Calculated properties

Crystal	Symmetry	Case	Functional	Remark	Energy of substitution [eV]
ScZrF6	Fm-3m	substitutional Nb impurity at the Zr site, substituted fraction x = 1/4	WC	doubtful: it includes the strain energy of another functional's geometry	3.27
ordered Pb4SnS2.5Se2.5	P-1	substitutional Sb impurity at the Sn site, substituted fraction x = 1/4	PET-OMat-S (machine-learned potential)	-	0.75